Calculated properties

crystal & space group & theory & result \\
\hline
monoclinic RbCdFe$_2$Br$_8$ & C2/m & r2SCAN+U+rVV10 & states at the Fermi level 0.47 per eV per atom \\
orthorhombic CH$_8$BN & Pnma & r2SCAN+rVV10 & energy above hull 132 meV/atom; cohesive energy 3.65 eV/atom; density 0.89 g/cm³ \\